DFT results

crystal & space group & functional & volume [Å³ per atom] \\
\hline
InGeSb & P6$_3$mc, no. 186 & MACE-MPA-0 (machine-learned potential) & 27.2 \\